Relaxed structures from a DFT study of Si on Ga's site near the interface of amorphous Al2O3 on amorphous InGa3Zn2O8

They can include metastable forms and reference structures, such as a clean host or a free molecule. Learned potentials proposed many of the starting structures, and made any amorphous part.

A periodic cell (Al104Ga59In20O316SiZn40, charge +1), relaxed in HSE06:
540
Lattice="11 11 0 -11 11 0 0 0 25.3497" pbc="T T T"
Ga -2.63 3.943 0.221
O -3.139 9.366 0.22
O 7.858 9.359 0.222
Ga -2.636 14.938 0.22
O 0.274 9.902 0.275
O 0.272 20.902 0.279
In 2.527 3.902 0.408
In 2.531 14.893 0.397
O -5.388 7.193 0.711
O 5.593 7.199 0.676
Zn -3.474 11.309 0.698
Zn 7.514 11.298 0.691
Zn -7.418 11.686 0.674
Zn 3.584 11.676 0.667
Ga -1.421 9.086 0.919
Ga 5.539 16.238 0.942
Ga -1.423 20.083 0.928
Ga 3.454 7.343 0.977
Ga -5.463 16.246 0.952
Ga 3.435 18.331 0.979
O -2.051 5.497 1.14
O 3.682 5.471 1.119
O -2.061 16.495 1.139
O 3.682 16.464 1.114
In -0.021 6.195 1.228
O 1.52 7.72 1.169
O -5.212 14.193 1.198
O 5.782 14.178 1.194
In -0.03 17.192 1.23
O 1.508 18.715 1.174
O -2.026 2.864 1.599
O -2.021 13.862 1.597
O 0.334 0.998 1.733
Zn -0.078 2.885 1.652
O 3.281 10.114 1.742
O 0.337 11.997 1.735
O -8.033 13.309 1.676
O 2.961 13.299 1.669
Zn -0.07 13.885 1.653
O -7.729 10.133 1.756
Zn -9.568 9.687 1.891
Zn 1.436 9.689 1.883
O -2.026 10.542 2.142
O 8.973 10.538 2.144
O 6.27 11.345 2.196
O -4.723 11.362 2.195
O 0.741 4.486 2.333
O -1.129 7.802 2.319
O 0.725 15.491 2.348
O -1.126 18.799 2.334
Ga -4.96 13.106 2.617
Ga 6.038 13.092 2.612
O -7.074 7.821 2.745
O -5.017 5.511 2.778
Zn -2.698 6.412 2.766
O 3.937 7.815 2.761
O -5.019 16.527 2.788
Zn -2.702 17.411 2.763
O -3.755 8.001 3.105
O 7.246 7.995 3.111
Ga -0.718 11.39 3.127
Ga 10.283 11.388 3.127
Zn -2.331 3.665 3.283
Ga -5.392 7.289 3.304
Zn -2.317 14.67 3.277
Ga 5.612 7.295 3.363
Ga -7.157 9.894 3.463
Ga 3.854 9.87 3.452
In -3.72 10.009 3.465
In 7.285 10.004 3.469
Ga -8.181 13.026 3.46
Ga 2.818 13.015 3.453
O 0.37 9.845 3.588
O 0.367 20.845 3.598
O 0.93 6.736 3.888
O 7.268 13.434 3.944
O -3.727 13.453 3.947
O 4.643 13.54 3.853
O -6.353 13.554 3.86
Zn -6.234 15.591 3.914
Zn 4.771 15.574 3.901
O 0.949 17.743 3.91
Ga -0.302 8.091 3.955
Ga -0.295 19.087 3.973
Ga 1.248 4.823 4.07
O 2.878 11.353 4.138
Ga 1.253 15.833 4.077
O -8.138 11.369 4.154
O -1.009 1.825 4.289
O -2.321 5.235 4.306
Zn 2.785 7.134 4.283
O -1.006 12.832 4.288
O -2.305 16.239 4.304
Zn 2.81 18.142 4.288
O 5.418 9.718 4.388
O -5.585 9.764 4.39
O 1.747 2.962 4.577
O 1.75 13.955 4.572
O 3.087 5.216 4.659
O 3.097 16.209 4.661
O -8.045 8.922 5.018
O 2.954 8.903 5.024
O -2.398 10.675 4.957
O 8.606 10.659 4.964
O -5.875 7.217 5.134
Zn -9.408 10.333 5.122
Zn 1.601 10.328 5.103
O 5.147 7.188 5.189
Ga -2.705 12.519 5.217
Ga 8.293 12.504 5.217
O -0.975 8.041 5.634
Ga 5.469 13.442 5.557
Ga -5.528 13.462 5.563
O 5.889 15.248 5.621
O -5.096 15.268 5.631
O -0.946 19.036 5.666
O 0.501 4.704 5.81
O 0.522 15.705 5.824
Zn -0.32 2.915 5.865
Zn -0.295 13.911 5.853
Ga 4.605 8.819 5.969
Ga -6.384 8.851 5.959
O 6.624 12.138 6.113
O -4.366 12.169 6.128
In -3.208 4.964 6.207
In -3.184 15.97 6.201
Zn 4.804 16.862 6.406
O -2.264 2.846 6.501
In 2.415 3.876 6.514
Zn 4.805 5.831 6.472
O -2.248 13.862 6.506
In 2.445 14.865 6.502
Zn -0.283 6.34 6.569
Zn -0.248 17.335 6.606
In -1.919 9.568 6.701
In 9.119 9.578 6.719
O 0.607 10.325 6.705
O 4.034 13.422 6.735
O -6.964 13.465 6.738
O 0.595 21.299 6.726
O -6.463 10.44 6.991
O 4.547 10.391 7.002
O -3.925 9.169 7.241
O 7.111 9.153 7.272
Ga -4.696 10.824 7.39
Ga 6.315 10.798 7.381
O 0.965 13.491 7.448
O 0.94 2.484 7.458
O -1.828 5.716 7.463
O 1.268 7.096 7.478
O -1.833 16.749 7.474
O -4.694 6.002 7.644
O 1.29 18.072 7.561
Zn 1.536 11.639 7.725
O 3.623 16.082 7.726
O -4.695 16.965 7.716
O 3.557 5.107 7.751
O -6.771 8.041 7.77
O 4.227 8.002 7.817
Ga 0.831 8.794 7.787
Zn -9.488 11.628 7.757
Ga 0.853 19.776 7.829
O -2.165 11.26 8.084
O 8.845 11.265 8.081
Ga -6.566 12.934 8.441
Ga 4.441 12.9 8.443
O -0.908 8.894 8.488
In -2.948 13.214 8.495
In 8.04 13.212 8.495
Zn 2.812 6.72 8.623
O -0.884 19.945 8.571
Ga 3.866 9.743 8.678
Ga -7.122 9.771 8.661
O 6.119 12.144 8.701
O -4.886 12.178 8.704
Zn 2.896 17.702 8.694
In -4.817 7.804 8.783
In 6.196 7.805 8.806
O -7.855 11.743 8.878
O 3.148 11.702 8.868
Ga 5.446 15.817 8.935
O -8.933 9.498 8.953
O 2.048 9.45 8.954
O -3.879 3.983 9.064
Ga -5.463 15.809 9.051
Ga 0.358 2.728 9.232
Zn -2.215 5.148 9.245
Ga 0.387 13.731 9.222
O -3.811 14.974 9.164
Zn -2.146 16.121 9.254
O -1.356 3.221 9.55
O -1.324 14.216 9.543
O -5.507 9.695 9.631
O 5.477 9.672 9.648
O 4.485 14.276 9.649
O 0.248 0.855 9.714
O 0.255 11.864 9.693
O -6.506 14.306 9.66
Ga -1.413 10.94 9.784
Ga 9.596 10.896 9.78
O 1.608 3.932 9.867
O -6.135 6.286 9.941
O -3.186 7.227 9.949
Ga -1.489 7.903 9.926
O 1.613 14.94 9.868
O -3.197 18.304 10.032
Ga -1.477 18.901 9.971
O 5.079 6.256 10.117
O -0.804 6.263 10.292
Zn 1.916 11.027 10.336
O -0.826 17.249 10.313
Zn -9.059 11.045 10.36
Zn 6.31 11.219 10.559
Zn -4.707 11.261 10.567
O -2.776 12.031 10.566
O 8.227 11.99 10.565
O 2.33 6.869 10.727
O 2.245 17.889 10.724
Ga 3.087 3.326 10.844
Ga 3.088 14.325 10.835
O -1.242 9.475 10.992
O -1.289 20.45 11.075
In 0.769 5.376 11.207
In 0.781 16.396 11.222
O 2.975 9.807 11.349
O -8.015 9.808 11.369
O -8.553 12.733 11.529
O 2.448 12.725 11.522
In -1.849 2.589 11.677
Ga 4.191 6.442 11.708
In -1.854 13.637 11.674
Zn -3.421 17.321 11.729
Ga 4.303 17.405 11.715
Zn -3.279 6.305 11.752
Ga 2.155 8.337 11.95
O 3.541 15.652 12.04
Ga 2.18 19.317 11.956
O -0.024 3.528 12.063
O -2.809 4.467 12.133
O 3.52 4.663 12.059
O 5.357 11.961 12.098
O -5.677 12.053 12.068
O -0.042 14.575 12.079
O -2.839 15.541 12.15
O -5.026 6.955 12.373
O 5.967 7.256 12.478
Zn 3.665 11.173 12.53
Zn -7.307 11.162 12.551
O -0.708 1.054 12.842
Ga 1.075 1.513 12.812
Ga -1.21 9.098 12.844
O -0.714 12.078 12.816
Ga 1.069 12.514 12.805
O -2.571 7.853 12.942
Ga -1.21 20.107 12.918
O 0.57 8.298 12.971
O 3.447 18.48 13.044
O 0.567 19.306 12.991
O 3.399 7.484 13.061
O -2.712 18.932 13.152
O 0.664 5.623 13.292
O 0.725 16.638 13.316
Ga -4.81 12.895 13.412
Ga 6.183 12.902 13.397
Ga -4.328 8.256 13.52
O -9.018 11.044 13.534
O 1.963 11.032 13.523
Si 6.701 8.214 13.601
O -2.963 13.147 13.592
O 8.025 13.107 13.595
O -4.995 14.704 13.692
O 5.993 14.69 13.691
Al 0.135 4.037 13.822
Al -3.16 4.1 13.825
Zn 4.146 4.195 13.784
O 6.535 9.823 13.812
O -4.467 10.05 13.78
Al -3.149 15.107 13.838
Al 0.164 15.064 13.846
Zn 4.116 15.172 13.776
O 1.376 13.783 14.034
O 1.362 2.782 14.051
Al 0.676 7.041 14.266
Al 0.747 18.059 14.289
O -1.291 10.026 14.427
O 9.724 10.025 14.494
O -1.466 4.001 14.592
Ga -1.543 11.955 14.572
Ga 9.459 11.952 14.593
O -1.448 15.036 14.598
O -3.491 5.614 14.784
O -3.466 16.599 14.821
Al -7.243 7.512 14.867
Al 3.639 7.509 14.884
O 4.251 5.781 15.029
O 6.008 7.641 15.034
O 4.213 16.712 15.044
O -5.215 7.615 15.102
O -7.579 9.317 15.123
O 3.408 9.316 15.112
O 5.511 12.322 15.078
O -5.468 12.387 15.118
Al -8.935 10.485 15.175
Al 2.037 10.482 15.169
O 2.042 6.779 15.3
O -0.687 7.283 15.309
Al 6.471 10.811 15.29
Al -4.519 10.857 15.314
O 2.109 17.827 15.326
O -0.641 18.284 15.307
O 3.335 3.474 15.501
O 3.327 14.434 15.511
Al -5.104 5.788 15.627
Al -5.079 16.809 15.644
Al 1.484 2.507 15.826
Al -2.243 6.506 15.757
Al 1.515 13.522 15.815
Al -2.187 17.501 15.752
O -0.433 1.902 15.886
O 0.834 4.282 15.894
Al 2.525 5.115 15.871
Al -1.027 9 15.923
O -2.922 11.402 15.888
O 8.042 11.388 15.873
O -0.429 12.915 15.871
O 0.858 15.299 15.87
Al 2.557 16.137 15.874
O 0.7 9.655 16.036
O 2.334 11.967 16.048
Al -0.965 19.99 15.99
O -2.702 8.238 16.109
O -8.652 11.978 16.055
O 0.744 20.657 16.058
Al -6.171 13.726 16.172
Al 4.828 13.69 16.156
O -2.619 19.224 16.185
Al -1.136 3.57 16.384
Al -1.128 14.575 16.382
O -5.215 9.814 16.527
O 5.792 9.773 16.513
O 5.869 15.116 16.475
O -5.133 15.151 16.495
Al -4.373 8.222 16.743
Al 6.721 8.245 16.783
Al -6.875 9.367 16.767
Al 4.124 9.361 16.764
O -1.955 5.178 16.926
O 4.078 7.63 16.931
O -1.943 16.192 16.947
O -2.833 2.861 16.962
O -6.883 7.651 17.025
O -2.829 13.883 16.96
O -4.238 6.375 17.163
O -4.258 17.412 17.184
Al -3.615 4.407 17.364
Al -3.606 15.425 17.37
Al -2.947 12.218 17.468
Al 8.036 12.195 17.469
O 2.649 5.297 17.606
O 2.942 10.201 17.628
O 4.411 12.929 17.648
O 2.663 16.299 17.618
O -8.03 10.221 17.653
O -6.597 12.973 17.667
O 1.632 2.58 17.771
Al 1.191 9.629 17.774
O 1.641 13.582 17.767
Al 1.233 20.634 17.795
Al 2.771 12.035 17.913
Al -8.221 12.05 17.921
Al 2.933 6.971 18.124
O -0.713 9.129 18.122
O -0.694 20.128 18.113
O -0.585 3.483 18.199
O 1.487 7.962 18.224
O -0.576 14.487 18.193
Al 2.949 17.972 18.155
O 1.502 18.966 18.25
Al 1.268 4.342 18.346
O -4.368 11.625 18.329
O 6.63 11.596 18.345
O 9.468 11.819 18.443
Al 1.287 15.343 18.354
Al 0.019 1.816 18.531
O -4.079 8.533 18.471
O 6.945 8.541 18.514
O -1.539 11.829 18.465
Al 0.023 12.819 18.526
O 0.21 5.744 18.589
O -10.002 11.231 18.585
O 0.989 11.229 18.575
O 0.224 16.745 18.593
Al -3.663 6.833 18.932
Al -1.446 5.071 18.953
Al -0.162 7.448 18.955
Al -1.432 16.078 18.956
Al -3.648 17.832 18.962
Al -0.143 18.449 18.969
O -3.401 4.785 19.08
O -1.917 6.873 19.069
O -3.399 15.806 19.085
O -1.901 17.878 19.093
Al 5.239 12.541 19.204
Al -5.762 12.566 19.211
Al -1.445 10.269 19.341
Al 9.578 10.274 19.336
Al -4.53 10.065 19.391
Al 6.47 10.041 19.473
O -6.191 9.366 19.637
O 4.771 9.368 19.586
O 3.566 6.795 19.74
O 3.491 11.943 19.656
O -7.502 11.954 19.667
O 3.56 17.797 19.779
O 1.973 4.258 20.066
O -4.947 6.439 20.092
O 6.054 6.447 20.111
O -4.933 13.918 20.133
O 6.06 13.904 20.129
O 1.977 15.257 20.077
O 0.57 1.914 20.244
O -2.94 10.094 20.214
O 8.096 10.149 20.227
O 0.571 12.915 20.239
Al -9.906 11.17 20.476
Al 1.074 11.169 20.472
Al -4.77 15.703 20.536
Al 6.235 15.697 20.527
Al -5.999 7.841 20.626
Al 4.985 7.85 20.589
O -8.796 9.758 20.591
O 2.179 9.755 20.582
O -5.191 11.47 20.62
O 5.797 11.459 20.631
O -1.127 4.715 20.675
O 0.27 7.51 20.673
Al -7.119 10.486 20.672
Al 3.858 10.473 20.659
O -1.12 15.711 20.677
O 0.287 18.505 20.685
Al 3.037 5.506 20.805
O -0.471 10.348 20.771
Al 3.039 16.501 20.83
O -0.444 21.334 20.766
Al 1.399 3.046 21.244
Al 1.397 14.041 21.247
O 4.454 4.598 21.38
O 4.462 15.596 21.392
Al 0.135 5.838 21.53
Al 1.809 8.165 21.523
O 6.35 8.701 21.458
Al -4.333 12.82 21.485
Al 6.67 12.814 21.48
Al 0.141 16.835 21.539
Al 1.825 19.162 21.534
O -4.655 8.61 21.58
O 1.897 6.27 21.905
O -7.314 8.209 21.877
O 3.687 8.217 21.851
Al -3.297 9.586 21.879
Al 7.728 9.613 21.876
O 1.897 17.258 21.931
O -3.729 4.883 22.033
O -2.657 13.353 21.974
O 8.343 13.36 21.971
O -3.722 15.88 22.032
Al -2.042 4.225 22.143
Al -2.037 15.218 22.144
O -9.897 11.42 22.269
O 1.092 11.419 22.266
O -8.228 13.457 22.253
O 2.771 13.452 22.253
O 0.508 4.001 22.39
O 0.502 14.99 22.395
O -6.992 10.944 22.478
O 3.993 10.937 22.468
Al -0.286 10.191 22.586
Al -0.273 21.192 22.584
O -1.813 9.067 22.709
Al -6.78 14.391 22.657
Al 4.224 14.379 22.655
O -1.805 20.069 22.709
O -1.128 6.042 22.766
O -3.805 11.113 22.839
O 7.204 11.122 22.836
O 5.709 13.438 22.842
O -5.291 13.457 22.843
O -1.124 17.043 22.769
O 0.906 8.842 23.029
Al -8.427 11.831 23.042
Al 2.564 11.826 23.036
O 0.909 19.842 23.036
Al -4.347 5.776 23.44
O -5.914 6.408 23.426
O 5.096 6.42 23.375
Al -4.345 16.774 23.436
Al -1.671 7.485 23.54
Al -6.707 7.926 23.478
Al 4.285 7.925 23.458
Al -5.534 10.819 23.516
Al 5.465 10.827 23.491
Al -2.472 12.371 23.463
Al 8.537 12.384 23.464
Al -1.666 18.486 23.538
O -1.676 3.772 23.938
O -0.972 11.484 23.87
O 10.034 11.487 23.865
O -1.678 14.778 23.941
O -3.341 7.121 24.025
O -3.344 18.13 24.004
Al 0.09 3.975 24.063
O -5.533 9.156 24.13
O 5.482 9.152 24.078
Al 0.087 14.973 24.067
O -6.891 14.49 24.415
O 4.113 14.477 24.413
O -8.036 8.036 24.635
O 2.968 8.037 24.623
O -8.849 11.557 24.692
O 2.149 11.554 24.688
O -4.303 4.595 24.829
Al 1.132 8.402 24.773
Al -5.238 13.595 24.767
Al 5.767 13.584 24.767
O -4.308 15.604 24.829
Al 1.129 19.403 24.779
O -5.829 11.867 24.902
O 5.175 11.851 24.898
O -3.42 12.914 24.864
O 7.581 12.908 24.866
O 0.972 5.157 25.007
O -0.655 7.715 24.979
Al 6.647 8.201 25.032
O 0.97 16.151 25.015
O -0.661 18.714 24.985
O 0.563 2.601 25.065
Al -4.349 8.196 25.051
O 0.563 13.598 25.066
Al 0.441 0.758 25.219
Al 0.44 11.757 25.218
